MACE-MPA-0 (machine-learned potential) run on Ti6ZnSn (space group P4/mmm, No. 123), (2+2) SL finished: formation energy per atom = -0.19 eV per atom
HSE06 run on BeCd2SSe2 (space group Imm2) finished: formation energy per atom = -0.75 eV per atom
PBEsol run on Mg2PdAl (space group P63/mmc, No. 194) finished: formation energy per atom = -0.50 eV per atom
PBEsol run on MoNi (space group Pmma, No. 51) finished: formation energy per atom = -0.05 eV per atom
PBEsol run on Nb2RuPt3 (space group R-3m, No. 166) finished: D_calc = 15.12 g/cm^3, nearest-neighbor distance averaged over all atoms = 2.712 Å, a = 5.127 Å, c = 12.62 Å, average bond length from Pt to its 6 closest atoms = 2.566 Å
r²SCAN run on Cu3Ni3Sn2 (space group P-6m2, No. 187), (1+1) SL finished: N(E) within ~0.4 eV of EF = 0.516 states/eV per atom
r²SCAN run on YbPtPb2 (space group P4/mmm, No. 123) finished: nearest-neighbor distance averaged over all atoms = 3.200 Å, average bond length from Pb to its 12 closest atoms = 3.202 Å
mBJ run on KInO2 (space group P63/mmc, No. 194) finished: calculated band-gap energy = 4.24 eV
PBEsol+DMFT run on Sc4Os3Ru3Co2 (space group R-3m, No. 166), (1+1) SL finished: calculated band-gap energy = 0.00 eV
HSE06+D3 run on AlGaSe2Te (space group R3m) finished: a = 3.841 Å, c = 29.48 Å, D_calc = 5.057 g/cm^3, nearest-neighbor distance averaged over all atoms = 2.505 Å, average bond length from Al to its 6 closest atoms = 2.654 Å
vdW-DF-cx run on W4Cr (space group R-3m, No. 166) finished: N(E) within ~0.4 eV of EF = 0.608 states/eV per atom
PET-MAD-S 1.6 (machine-learned potential) run on HfZr2Pt3 (space group Immm) finished: volume = 19.0 A^3/atom